{"formula": "HgZn3S3Se", "sg": "P3m1", "case": "+3% uniaxial strain along [1-100], other dimensions held", "xc": "DFT (PBEsol)", "directional harmonic mean hole mass ⟨1/mh*⟩⁻¹ [mₑ]": 0.301, "energy relative to the unstrained structure [meV atom⁻¹]": 5.226, "applied uniaxial stress (σ > 0 for tension) [GPa]": 2.908}
{"formula": "Ti2Si3C5", "sg": "P3m1", "case": "under uniaxial strain of -1% in the [0001] direction", "xc": "DFT (PBE)", "remark": "doubtful", "directional harmonic mean hole mass ⟨1/mh*⟩⁻¹ [mₑ]": 2.186}
{"formula": "In4GaAl2P7", "sg": "R3m", "xc": "DFT (PBE)", "directional harmonic mean hole mass ⟨1/mh*⟩⁻¹ [mₑ]": 0.241}
{"formula": "AsPN2Cl4", "sg": "Cm", "case": "under uniaxial strain of +4.5% in the [010] direction", "xc": "PBE+D3(BJ)", "remark": "doubtful", "directional harmonic mean hole mass ⟨1/mh*⟩⁻¹ [mₑ]": 3.673}
{"formula": "Al7As2Sb5", "sg": "R3m", "xc": "DFT (PBE)", "directional harmonic mean hole mass ⟨1/mh*⟩⁻¹ [mₑ]": 0.173}
{"formula": "KSrCO3F", "sg": "P-6m2", "case": "uniaxially strained by +1.5% along [0001], zero transverse strain", "xc": "DFT (r2SCAN)", "remark": "doubtful", "directional harmonic mean hole mass ⟨1/mh*⟩⁻¹ [mₑ]": 1.986}
{"formula": "In3AlP4", "sg": "P-43m", "case": "+1.2% biaxial strain in the (001) plane", "xc": "DFT (r2SCAN)", "directional harmonic mean hole mass ⟨1/mh*⟩⁻¹ [mₑ]": 0.252, "energy relative to the unstrained structure [meV atom⁻¹]": 2.197, "⟨σ∥⟩ (tension positive) [GPa]": 1.192}
{"formula": "CsF", "case": "sheet, on the lattice of TlF", "xc": "vdW-DF-cx", "directional harmonic mean hole mass ⟨1/mh*⟩⁻¹ [mₑ]": 2.507}
{"formula": "ordered Cd0.5Zn0.5S0.5Se0.5", "sg": "P3m1", "case": "biaxially strained by -1.5% in the (11-20) plane", "xc": "DFT (LDA)", "directional harmonic mean hole mass ⟨1/mh*⟩⁻¹ [mₑ]": 0.292, "energy relative to the unstrained structure [meV atom⁻¹]": 3.595, "⟨σ∥⟩ (tension positive) [GPa]": -1.538}
{"formula": "silica", "sg": "Ima2", "case": "biaxially strained by -1.6% in the (001) plane", "xc": "GLLB-SC", "remark": "doubtful", "directional harmonic mean hole mass ⟨1/mh*⟩⁻¹ [mₑ]": 4.078}
{"formula": "YScInN3", "sg": "I4mm", "xc": "rev-vdW-DF2", "directional harmonic mean hole mass ⟨1/mh*⟩⁻¹ [mₑ]": 0.384}
{"formula": "ordered Mg0.5Hg0.5WO4", "sg": "P2", "xc": "TPSS", "remark": "doubtful", "directional harmonic mean hole mass ⟨1/mh*⟩⁻¹ [mₑ]": 2.287}